Simulation summary

rev-vdW-DF2 gives adsorbed cyclo-CCCHCHCHCH on the (100) surface of rhodium a shortest bond from adsorbate C to surface Rh of 2.01 Å and a longest C-C bond length within the adsorbate of 1.43 Å.